First-principles data

Crystal & Space group & Case & Method & Bulk modulus [GPa] & lab value \\
\hline
Ni$_8$PtFe$_2$Mn & P4mm, tetragonal & - & PET-OMat-S (machine-learned potential) & 126 & - \\
Ni2Cu5 & R-3m & - & SevenNet-0 (machine-learned potential) & 153 & - \\
ScTaS2 & P-3m1 & - & PBE & 142 & - \\
Ca2ZrTiO6 & P4mm & - & rigid-ion Morse (force field) & 154 & - \\
2H-SiC & P63mc & started as wurtzite & GFN1-xTB (tight binding) & 203 & SiC (β (cubic), F-43m): bulk modulus = 224 GPa \\
MoRu2Ir2Al4 & P3m1 & - & PET-OMat-S (machine-learned potential) & 158 & - \\
In$_2$Ga$_2$AsBi$_3$ & R3m, rhombohedral & - & MACE-MPA-0+D3(BJ) (machine-learned potential) & 49 & - \\
HgY & Pm$\bar{3}$m, cubic & - & r²SCAN & 73 & - \\